Calculated properties

compound; symmetry; system; functional; remark; result; experiment
LiHfIrSi; F4̄3m, No. 216; -; MACE-MPA-0 (machine-learned potential); -; "longitudinal sound velocity vl (polycrystalline) 5.236 km/s; polycrystalline transverse sound velocity 2.652 km/s; θD from elastic constants 362.2 K"; -
Fe3N2; I4/mmm; spins ferromagnetic; MS-B86bl; -; volume 9 Å³ per atom; -
YInAl₂O₆; Cm, No. 8; -; r2SCAN; -; "min. optical phonon freq. at Γ (imag. as negative) -60.47 cm^-1; mean clamped-ion dielectric constant 3.698; directionally averaged long-wavelength refractive index 1.923"; -
PbTi₂RuO₆; Fm3̄m, No. 225; under 8 GPa pressure; SCAN; doubtful: a missing or small moment may come from starting with too little spin, or none; magnetic moment per atom 0.0 Bohr magnetons per atom; -
silver gallium selenide (AgGaSe₂); Ibam, No. 72; -; MACE-MPA-0 (machine-learned potential); doubtful: it relaxed to a cell whose proportions differ from the given one's by over 8%; formation energy -0.4 eV per atom; AgGaSe2 (I-42d): formation enthalpy -239.4 kJ/mol (298 K, EMF)
HgTl4P4Te; R3m; -; HSE06; -; formation energy 0.1 eV per atom; -
FeNi₂Co₉N₃; P3̄m1, No. 164; -; PBEsol; -; volume 10 Å³ per atom; -
Mg6S3SeTe2; Cm; -; PBEsol; -; volume 26 Å³ per atom; -
ZrAu₂Al; P6₃/mmc, No. 194; -2.4% isotropic strain within the (0001) plane; MACE-MPA-0 (machine-learned potential); -; volume 18 Å³ per atom; -
Mg₂GaAl₃O₈; R3m, No. 160; +1.2% isotropic strain within the (101̄0) plane; PBEsol; -; "orientationally averaged effective hole mass (harmonic average) 1.595 m₀; energy difference ΔE with respect to the unstrained lattice 2.886 meV atom⁻¹; ⟨σ∥⟩ (tension positive) 4.240 GPa"; -
lithium oxide (Li₂O); Pnma, No. 62; (100) plane strained biaxially by +3%, remaining dimensions unchanged; GLLB-SC; -; effective mass of electrons 0.79 m₀; -
TaSn₂SSe₅; P3m1, No. 156; -; SCAN; -; computed band gap Eg 0.0 eV; -
VNiSb; P63/mmc; -; r2SCAN; doubtful; θD from elastic constants 349.8 K; -
LiAuCl₂; R3̄m, No. 166; -; SevenNet-0 (machine-learned potential); -; "elastic stiffness c44 2.05 GPa; Hill-averaged Poisson ratio 0.379; longitudinal sound velocity vl (polycrystalline) 2.221 km/s; polycrystalline transverse sound velocity 0.980 km/s; θD from elastic constants 112.7 K"; -
In₃AuSb₄; P4/mmm, No. 123; -; MS2; -; average DOS within approximately ±0.2 eV of the Fermi level 0.529 states/eV per atom; -
Sr₃C; Cmme, No. 67; under 0.5 GPa pressure; r2SCAN; -; "a 6.776 Å; cell parameter along the b axis 21.53 Å; c-axis lattice parameter 3.906 Å; ρ 3.204 g/cm^3; average distance from each atom to its closest neighbor 2.918 Å; smallest first-neighbour distance of strontium 2.602 Å"; -
MgCu2ZnO4; Pmm2; -; MGGAC; -; computed band gap Eg 0.0 eV; -
L12 VPd₃; -; +0.5% isotropic strain within the (001) plane; MEAM (force field); -; "energy difference ΔE with respect to the unstrained lattice 0.403 meV atom⁻¹; ⟨σ∥⟩ (tension positive) 0.880 GPa"; -
InGaPSb; P3m1, No. 156; -; BEEF-vdW; -; bulk elastic modulus 48 GPa; -
Sc3Au2Zn2In2; Cm; -; PBEsol; without LO-TO splitting; maximum zone-center phonon frequency (no LO-TO splitting) 229 cm^-1; -
InAlBSb₃; Cc, No. 9; -; LDA; -; "isotropic shear modulus μ (Hill approximation) 36.30 GPa; E_VRH 91.24 GPa; maximum phonon frequency at Γ (simulation cell) 554.0 cm^-1; total energy minus that of the Cm configuration in which 71% of pairs are unlike 0.721 meV atom⁻¹; Hill-averaged Poisson ratio 0.257; empirically estimated Vickers hardness 5.482 GPa"; -
Zr₂TiRh₃; Immm, No. 71; -; PET-OMat-S (machine-learned potential); -; bulk elastic modulus 165 GPa; -
Ca3Y; Cmmm; -; optB88-vdW; -; "average DOS within approximately ±0.2 eV of the Fermi level 1.935 states/eV per atom; ⟨vF⟩ 1.430 10⁵ m/s"; -
Cs₂InF₅; P4/mmm, No. 123; -0.75% isotropic strain within the (001) plane; GAM; -; volume 25 Å³ per atom; -